Computed values

Calculations on CdZn<sub>3</sub>S<sub>3</sub>Se (space group P3m1) with PBEsol yield a θ<sub>D</sub> from the mean sound velocity of 289.1 K.
Calculations on Be<sub>3</sub>Cd<sub>2</sub>STe<sub>4</sub> (space group Cm) with PBEsol yield a directional harmonic mean hole mass ⟨1/m<sub>h</sub>*⟩⁻¹ of 0.361 m_e, a Voigt–Reuss–Hill shear modulus of 26.40 GPa, an isotropic Young's modulus in the Voigt–Reuss–Hill (VRH) scheme of 68.02 GPa, an ω<sub>max</sub>(Γ) of the simulation cell of 521.3 cm-1, a Be<sub>5</sub>STe<sub>4</sub>–Cd<sub>5</sub>STe<sub>4</sub> mixing energy (Imm2 endmembers as reference) of 52.68 meV/atom and a Poisson's ratio from the Hill-averaged bulk and shear moduli of 0.288.
Calculations on Ca3AsClBr2 (space group P4/mmm) with TM yield a formation energy per atom of -2.00 eV per atom.
Calculations on Ni<sub>2</sub>Au (space group Fd-3m) with HSE06 yield a calculated E<sub>gap</sub> of 0.00 eV.